Within r2SCAN ΔSCF on r2SCAN+rVV10 geometries, a C atom (bonded to 2 H and 2 C; one of 2 alike) of intact adsorbed tricarbonyl(1,3-cyclohexadiene)ruthenium on pristine TiN(100) (adsorbed at an areal density of 0.86/nm²) (remark: not checked against measurements) is found to have an initial-state part of the C 1s shift (relative to C bonded to 2 H and 2 C in gaseous Ru(chd)(CO)3, after adding the adsorbate-free surface's work function) of -0.92 eV.

A C atom (in C2H7N, which has no bond to the surface; bonded to 3 H and N; one of 2 alike) of reacted Sn(NMe2)4 (split into C6H18N3Sn (on Ru) and C2H7N (with H from the slab, with no bond to the surface)) on (0001) surface of ruthenium with every fcc hollow occupied by one hydrogen atom (adsorbed at an areal density of 0.99/nm²) was studied in r2SCAN ΔSCF on r2SCAN+rVV10 geometries (remark: not checked against measurements; other products may be lower), where its initial-state component of the C 1s chemical shift with respect to carbon bonded to 3 H and one N in gaseous tetrakis(dimethylamino)tin, after adding the work function of the surface before adsorption equals 0.96 eV.